Computed values

Sc3Ru4Si (space group P4/mmm), neutral Ru-on-Si antisite (RuSi), 32-atom cell by DFT (r2SCAN) → mean radial shift ⟨Δr⟩ of the defect's first neighbours (negative if inward) 0.046 angstrom, largest displacement magnitude among host-lattice atoms 0.046 angstrom
MgCd2S3 (space group Cm), neutral S vacancy (VS) (site 2 of 6), 36-atom cell by DFT (r2SCAN) → mean radial shift ⟨Δr⟩ of the defect's first neighbours (negative if inward) -0.112 angstrom, largest displacement magnitude among host-lattice atoms 1.195 angstrom
K2BaMnV2O8 (space group P-3m1), neutral O vacancy (2-fold site), 28-atom cell by DFT (r2SCAN) → mean radial shift ⟨Δr⟩ of the defect's first neighbours (negative if inward) 0.156 angstrom, largest displacement magnitude among host-lattice atoms 0.237 angstrom
SrPb3Te4 (space group Cmmm), neutral Sr vacancy (VSr), 32-atom cell by DFT (r2SCAN) → mean radial shift ⟨Δr⟩ of the defect's first neighbours (negative if inward) 0.013 angstrom, largest displacement magnitude among host-lattice atoms 0.161 angstrom
Mg2Zn4S3Se3 (space group Cm), neutral Se vacancy (VSe) (next to 1 Mg and 3 Zn), 48-atom cell by hybrid DFT (HSE06) → mean radial shift ⟨Δr⟩ of the defect's first neighbours (negative if inward) -0.280 angstrom, largest displacement magnitude among host-lattice atoms 0.640 angstrom
GaAl5 (space group P-3m1), neutral Ga-on-Al antisite (GaAl) (site 1 of 3), 24-atom cell by DFT (r2SCAN) → mean radial shift ⟨Δr⟩ of the defect's first neighbours (negative if inward) 0.006 angstrom, largest displacement magnitude among host-lattice atoms 0.012 angstrom
Cu3SbTe4 (space group I-42m), neutral Cu vacancy (VCu) (site 1 of 2), 40-atom cell by DFT (r2SCAN) → mean radial shift ⟨Δr⟩ of the defect's first neighbours (negative if inward) -0.036 angstrom, largest displacement magnitude among host-lattice atoms 0.053 angstrom
Mg2Ga3AlO8 (space group C2/m), neutral Ga vacancy (VGa) (6-fold site), 28-atom cell by DFT (r2SCAN) → mean radial shift ⟨Δr⟩ of the defect's first neighbours (negative if inward) 0.191 angstrom, largest displacement magnitude among host-lattice atoms 0.279 angstrom
Hf2IrAl3 (space group R-3m), neutral Ir vacancy (VIr), 24-atom cell by DFT (r2SCAN) → mean radial shift ⟨Δr⟩ of the defect's first neighbours (negative if inward) -0.054 angstrom, largest displacement magnitude among host-lattice atoms 0.073 angstrom
BiSF (space group Pnma), neutral F vacancy (VF), 24-atom cell by r2SCAN+D3(BJ) → mean radial shift ⟨Δr⟩ of the defect's first neighbours (negative if inward) 0.030 angstrom, largest displacement magnitude among host-lattice atoms 0.098 angstrom
Ga8P6AsSb (space group Amm2), neutral Ga vacancy (VGa) (next to 3 P and 1 Sb), 32-atom cell by DFT (r2SCAN) → mean radial shift ⟨Δr⟩ of the defect's first neighbours (negative if inward) -0.271 angstrom, largest displacement magnitude among host-lattice atoms 0.860 angstrom
CoAl5 (space group I4/mcm), neutral Al vacancy (VAl) (9-fold site), 24-atom cell by DFT (r2SCAN) → mean radial shift ⟨Δr⟩ of the defect's first neighbours (negative if inward) -0.125 angstrom, largest displacement magnitude among host-lattice atoms 1.207 angstrom
W3Si5C8 (space group Cm), neutral W vacancy (VW) (site 2 of 3), 32-atom cell by DFT (r2SCAN) → mean radial shift ⟨Δr⟩ of the defect's first neighbours (negative if inward) 0.017 angstrom, largest displacement magnitude among host-lattice atoms 0.226 angstrom
RuNi6Zn (space group P4/mmm), neutral Ni vacancy (VNi) (next to 8 Ni, 2 Ru and 2 Zn), 32-atom cell by DFT (r2SCAN) → mean radial shift ⟨Δr⟩ of the defect's first neighbours (negative if inward) -0.022 angstrom, largest displacement magnitude among host-lattice atoms 0.094 angstrom
HZn2BO4 (space group P21), neutral Zn vacancy (site 2 of 2), 32-atom cell by DFT (r2SCAN) → mean radial shift ⟨Δr⟩ of the defect's first neighbours (negative if inward) 0.219 angstrom, largest displacement magnitude among host-lattice atoms 0.328 angstrom
Cu8P (space group I4/mmm), neutral Cu vacancy (VCu) (next to 11 Cu and 1 P), 27-atom cell by DFT (r2SCAN) → mean radial shift ⟨Δr⟩ of the defect's first neighbours (negative if inward) -0.029 angstrom, largest displacement magnitude among host-lattice atoms 0.066 angstrom